Computed values

Compound	Functional	Remark	Shortest distance to an Mo atom at the transition state of the lowest-barrier hop [angstrom]	Adatom z coordinate at the saddle point of the easiest hop, with the clean surface's topmost atom at z = 0 [angstrom]	net atomic charge from Bader analysis at the saddle of the easiest hop [e]	Adatom spin moment magnitude (Hirshfeld) at the lowest-barrier hopping saddle point [μB]
S/Mo(211) (single adatom)	r²SCAN+rVV10	the slab's magnetism may be an artefact	2.34	1.83	-0.86	0.00